Calculated properties

| crystal | space group | case | theory | mean distance to the closest neighbouring atom [angstrom] | mean Sb-site bond distance (CN = 4) [angstrom] |
|---|---|---|---|---|---|
| monoclinic SbAlPAs | Cc | on the lattice of TlAlPAs | PBEsol | 2.448 | 2.758 |